First-principles data

Formula & Symmetry & Case & Method & Remark & Result \\
\hline
CsErZnSe3 & #63 & Mg on the Er site, in the growth that favours it most & r2SCAN+rVV10 with HSE06 band edges & further charges may be stable & defect formation energy with E$_F$ halfway between the VBM and CBM -0.34 eV \\
La2MgTiO6 & P21/c & Al on Ti's site & r2SCAN with HSE06 band edges & - & number of unpaired electrons (q = +1) 0.00; number of unpaired electrons (q = 0) 1; number of unpaired electrons (q = -1) 0.00 \\
As$_4$HgMgSn$_2$ & I$\bar{4}$ & As vacancy defect, optimal growth conditions for forming the defect & r2SCAN+rVV10 with HSE06 band edges & further charges may be stable & defect formation energy with E$_F$ halfway between the VBM and CBM 1.65 eV \\
sulvanite-type Cu$_3$S$_4$Ta & P$\bar{4}$3m & Cu interstitial & DD-RSH-CAM & - & trap level E$_t$ − E$_v$ (+/0) 2.76 eV; trap depth E$_c$ − E$_t$ (+/0) 0.84 eV; trap level E$_t$ − E$_v$ (0/-) 3.34 eV; trap depth E$_c$ − E$_t$ (0/-) 0.26 eV \\
CuPSe$_5$Ti & P$\bar{1}$ & interstitial H, optimal growth conditions for forming the defect & r2SCAN+rVV10 with HSE06 band edges & - & formation energy (charge +1, Fermi level at VBM) 0.45 eV; formation energy (charge 0, Fermi level at VBM) 1.17 eV; formation energy (charge -1, Fermi level at VBM) 2.00 eV \\
Al$_2$Sr & Imma & (110) surface plane, outermost layer Al, subsurface Sr & r²SCAN & - & surface energy per unit area 1.04 J/m² \\
Bi$_3$Sr$_5$ & P6$_3$/mcm & (10$\bar{1}$1) surface plane, outermost layer half a plane of Sr, subsurface Bi & r2SCAN+rVV10 & - & average surface stress (f$_{xx}$ + f$_{yy}$)/2 (positive in tension) 0.1 N/m \\
GeS$_3$Sn & P2$_1$/c & (010) surface plane, outermost layer S, subsurface Sn, from the bulk band edges & r2SCAN+rVV10 & - & ionisation energy 5.67 eV \\
C$_6$H$_5$Cl$_2$NaO$_4$S & P2$_1$/c & C vacancy defect, 4e (0.42, 0.07, 0.75) & r2SCAN+rVV10 with HSE06 band edges & further charges may be stable & trap level E$_t$ − E$_v$ (+/0) 0.38 eV; trap depth E$_c$ − E$_t$ (+/0) 4.42 eV \\
Fe$_2$GaNi & F$\bar{4}$3m & (111) surface plane, outermost layer Fe, subsurface Ga & r²SCAN & - & work function Φ 3.69 eV \\
fluorite CaF$_2$ & - & defect pair of substitutional Na on the Ca site and a F interstitial & HSE06 & - & E$_b$ (> 0 is attractive) for Fermi energy at mid-gap -0.38 eV; E$_b$ (> 0 is attractive) for Fermi energy at the conduction band edge -0.38 eV; E$_b$ (> 0 is attractive) for neutral pair from neutral constituents 0.49 eV \\
SeTeZn$_2$ & Cm & substitutional N on the Se site, 2a site, fractional coordinates 0.18, 0, 0.05, growth limit where the defect forms most readily & r2SCAN+rVV10 with HSE06 band edges & - & defect formation energy with E$_F$ halfway between the VBM and CBM 1.33 eV \\
Mg2GeO4 & Imma & Cl on O's site, site 8i at 0.22 0.25 0.0 & r2SCAN with HSE06 band edges & further charges may be stable & number of unpaired electrons (q = +1) 0.00; number of unpaired electrons (q = 0) 1 \\
pyrochlore-type O$_7$Sc$_2$Si$_2$ & - & O vacancy defect, 48f site at (0.43, 0.12, 0.12), most favorable growth conditions for the defect & r2SCAN with HSE06 band edges & further charges may be stable & defect formation energy with E$_F$ halfway between the VBM and CBM -0.17 eV \\
B$_6$O$_{18}$RhSr$_6$Y & R$\bar{3}$ & O vacancy defect, crystallographic site 18f, atomic coordinates (0.01, 0.26, 0.19) & HSE06 & further charges may be stable & trap level E$_t$ − E$_v$ (2+/+) 2.10 eV; trap depth E$_c$ − E$_t$ (2+/+) 2.29 eV; trap level E$_t$ − E$_v$ (+/0) 4.24 eV; trap depth E$_c$ − E$_t$ (+/0) 0.15 eV \\
B$_9$MgN & R$\bar{3}$m & Mg vacancy defect & r2SCAN with HSE06 band edges & further charges may be stable & number of unpaired electrons (q = -1) 1; number of unpaired electrons (q = -2) 0.00 \\